TiZrBa2O6 (P4/mmm) was studied in DFT (PBEsol), where its volume equals 13.5 Å³ per atom.